First-principles data

formula  space group  case  theory  result  experiment
CaZr2O2  R-3m  -  r2SCAN  density 5.62 g/cm³; energy above competing phases 69 meV/atom; cohesive energy 6.24 eV/atom; states at Fermi level 0.21 per eV per atom  -
PdTe<sub>8</sub>Ti<sub>4</sub>  P3m1  -  r2SCAN  density 6.18 g/cm³; energy above competing phases 46 meV/atom; cohesive energy 3.90 eV/atom; states at Fermi level 0.29 per eV per atom  -
GaGeTi<sub>4</sub>  P-6m2  -  r2SCAN  density 5.86 g/cm³; energy above competing phases 27 meV/atom; cohesive energy 4.78 eV/atom; states at Fermi level 0.63 per eV per atom  -
AgCs<sub>2</sub>Se<sub>4</sub>V  Fddd  -  r2SCAN+rVV10  density 4.64 g/cm³; energy above competing phases -25 meV/atom; cohesive energy 3.61 eV/atom  -
C<sub>6</sub>Nb<sub>7</sub>  C2/m  -  r2SCAN  density 7.64 g/cm³; energy above competing phases 4 meV/atom; cohesive energy 7.67 eV/atom; states at Fermi level 0.35 per eV per atom  -
CuLiSnTe<sub>2</sub>  Pnma  -  r2SCAN+rVV10  density 5.97 g/cm³; energy above competing phases 65 meV/atom; cohesive energy 3.25 eV/atom  -
GeN<sub>4</sub>Ti<sub>5</sub>  R-3m  -  r2SCAN  density 5.63 g/cm³; energy above competing phases 46 meV/atom; cohesive energy 6.29 eV/atom; states at Fermi level 0.52 per eV per atom  -
Sb2O5  C2/c  no spin  r2SCAN  density 6.65 g/cm³; cohesive energy 4.17 eV/atom  Sb2O5 (C2/c): density = 6.7 g/cm³, cohesive energy = 4.2 eV per atom
Ba<sub>2</sub>NiO<sub>6</sub>Pt  P2<sub>1</sub>/m  spin-unpolarized  r2SCAN+U  density 7.19 g/cm³  -
InScSe<sub>2</sub>  P6<sub>3</sub>/mmc  -  r2SCAN+rVV10  density 5.30 g/cm³; energy above competing phases 32 meV/atom; cohesive energy 4.43 eV/atom  -
Co<sub>3</sub>Ga<sub>4</sub>  Cmmm  -  r2SCAN  density 8.59 g/cm³; energy above competing phases 45 meV/atom; cohesive energy 3.80 eV/atom; states at Fermi level 0.32 per eV per atom  -
FeN<sub>2</sub>Ti  R3m  -  r2SCAN  density 5.75 g/cm³; energy above competing phases 67 meV/atom; cohesive energy 5.73 eV/atom; states at Fermi level 0.31 per eV per atom  -
As<sub>2</sub>K<sub>3</sub>S<sub>22</sub>Sm<sub>5</sub>Sr<sub>16</sub>  Cm  -  r2SCAN+rVV10  density 4.01 g/cm³; energy above competing phases 24 meV/atom  -
B<sub>2</sub>Mo<sub>2</sub>Ru  P4/mbm  -  LDA  density 9.79 g/cm³; energy above competing phases 102 meV/atom; states at Fermi level 0.59 per eV per atom  -
CaLa8Ru27Si17C  Cm  -  r2SCAN  density 8.18 g/cm³; energy above competing phases 119 meV/atom; cohesive energy 6.00 eV/atom; states at Fermi level 0.35 per eV per atom  -
GdAg12Cd5InSn5Te12Se12  C2  -  r2SCAN+rVV10  density 6.01 g/cm³; energy above competing phases 75 meV/atom; cohesive energy 3.09 eV/atom  -
Ga<sub>2</sub>HgMg<sub>3</sub>Pt<sub>6</sub>  P3  -  r2SCAN  density 13.54 g/cm³; energy above competing phases 135 meV/atom; cohesive energy 4.40 eV/atom; states at Fermi level 0.26 per eV per atom  -
BeGe<sub>47</sub>Ti<sub>47</sub>V  Pm  -  r2SCAN  density 6.25 g/cm³; cohesive energy 4.89 eV/atom; states at Fermi level 0.247 per eV per atom  -
Cu<sub>2</sub>O  Cmme  -  r2SCAN+U+rVV10  density 6.12 g/cm³; energy above competing phases 31 meV/atom  Cu2O (cuprite, Pn-3m): density = 6.1047 g/cm³ (299 K, X-ray density)
As<sub>7</sub>Fe<sub>6</sub>GeMn<sub>2</sub>  Pm  -  r2SCAN  density 7.40 g/cm³; energy above competing phases 66 meV/atom; states at Fermi level 0.44 per eV per atom  -
CuN<sub>2</sub>O<sub>6</sub>  P4<sub>1</sub>2<sub>1</sub>2  -  r2SCAN+U+rVV10  density 2.97 g/cm³; energy above competing phases -71 meV/atom  -
CaHf<sub>2</sub>N<sub>4</sub>Zr  R-3m  -  r2SCAN  density 9.14 g/cm³; energy above competing phases 12 meV/atom; cohesive energy 6.84 eV/atom; states at Fermi level 0.20 per eV per atom  -
Hf<sub>5</sub>N<sub>4</sub>Zr  Pmmm  -  r2SCAN  density 12.28 g/cm³; energy above competing phases 54 meV/atom; cohesive energy 7.22 eV/atom; states at Fermi level 0.39 per eV per atom  -
Ac<sub>3</sub>C<sub>12</sub>Ge<sub>2</sub>  P-3m1  -  r2SCAN+rVV10  density 6.18 g/cm³; energy above competing phases 23 meV/atom; cohesive energy 6.83 eV/atom; states at Fermi level 0.30 per eV per atom  -